Computed values

With HSE06 hybrid DFT, we obtain for MoN [P63/mmc] (at 3 GPa) a DOS within ~0.2 eV of EF of 0.273 states/eV per atom.
Calculations on SrAgAsO4 [Cmcm, no. 63] with r2SCAN meta-GGA (remark: without LO-TO splitting) yield a highest optical phonon frequency at Γ of 835 cm-1.